Calculated properties

According to HSE06 on r²SCAN geometries, glide on (0001) with slip vector 1/3[1-100] in hexagonal SiC (space group #186) (6H polytype, glide set, p = 2×10²⁰ cm⁻³ (free holes)) (remark: not checked against measurements) has a γus (normal relaxation only) of 2963 mJ/m² and a GSFE at full slip (normal relaxation only) of 1.8 mJ/m².